DFT results

formula & system & method & remark & result \\
\hline
reaction Ir(EtCp)(cod)* → Ir(cyclo[CH2CH2CHCHCH2CHCHCH])(EtCp)* + H* on Ir(100) & cod: 1,5-cyclooctadiene & RPBE//rev-vdW-DF2 & - & Ea,app (from the gas-phase reactant) 0.89 eV \\
reaction Ru(MeCp)2* → Ru(MeCp)* + (MeCp)* on Ru(0001) precovered with 7.5 CO per nm² & lateral cell area: 1.59 nm² & RPBE//rev-vdW-DF2 & any barrier to entering the layer is left out & Ea,app (from the gas-phase reactant) 3.04 eV \\
bond-breaking step N₂H₄* → NH₂NH* + H* on fluorine-precovered rhodium (111), 11.9 F nm⁻² & lateral cell area: 1.01 nm² & optB88-vdW//rev-vdW-DF2 & the same calculation in rev-vdW-DF2 missed its lab check on clean surfaces' barriers; a lower path, on which other bonds change too, may exist; any barrier to entering the layer is left out & Ea,app (from the gas-phase reactant) -0.76 eV \\
the reaction SiH3CH3* → CH3* + SiH3* on Si-terminated tetragonal MoSi2(112) precovered with 6.5 CH3 per nm² & 1.24 nm² cell & optB88-vdW//rev-vdW-DF2 & the same calculation in rev-vdW-DF2 missed its lab check on clean surfaces' barriers; the layer has a lower arrangement that the search missed; the barrier may be far too high, as the path may not begin at the reactant's lowest pose; the surface itself rearranges; counts from the reactant's rearranged layer; the top may be too high, as its layer is in a higher form than the reactant's; may include a further rebuilding of the surface & Ea,app (from the gas-phase reactant) 2.77 eV; transition-state energy relative to that on the clean surface, both referenced to the gas phase 1.80 eV \\
decomposition of surface-bound CH3OH to surface-bound CH2OH and H on Mo(321) with 2.7 coadsorbed CH2CHCH2 per nm² & lateral cell area: 1.11 nm² & rev-vdW-DF2 & this method missed its lab check on clean surfaces' barriers; the layer rearranges into a higher form than its reference, and a lower one may exist; any barrier to entering the layer is left out & Ea,app (from the gas-phase reactant) -0.05 eV \\
the reaction SiH3N(CH3)2* → N(CH3)2* + SiH3* on Si-terminated CoSi2(111) precovered with 3.6 N(CH3)2 per nm² & 1.12 nm² cell & RPBE//rev-vdW-DF2 & the barrier may be too high, as the path starts above the reactants' lowest state; the layer rearranges into a higher form than its reference, and a lower one may exist; the path may rise further; a lower path may have been missed; only an estimate, as no saddle converged & Ea,app (from the gas-phase reactant) 2.90 eV \\
reaction Ti(CH3)2Cp2* → Ti(cyclo[CCHCHCHCH])(CH3)2(Cp)* + H* on Si-terminated C54-TiSi2(111) precovered with 8.8 Cl per nm² & lateral cell area: 1.82 nm² & r2SCAN+rVV10//rev-vdW-DF2 & the same calculation in rev-vdW-DF2 missed its lab check on clean surfaces' barriers; the barrier may be far too high, as the path may not begin at the reactant's lowest pose; the surface itself rearranges; counts from the reactant's rearranged layer; the top may be too high, as its layer is in a higher form than the reactant's; may include a further rebuilding of the surface & Ea,app (from the gas-phase reactant) 2.22 eV \\
reaction SiH3CH3* → CH3* + SiH3* on Si-terminated PtSi(011) (axes b < a < c) precovered with 4.4 PF3 per nm² & lateral cell area: 1.58 nm² & r2SCAN+rVV10//rev-vdW-DF2 & the same calculation in rev-vdW-DF2 missed its lab check on clean surfaces' barriers; counts from the reactant's rearranged layer; the search may have missed a lower arrangement of the layer & Ea,app (from the gas-phase reactant) 0.75 eV; transition-state energy relative to that on the clean surface, both referenced to the gas phase -0.08 eV \\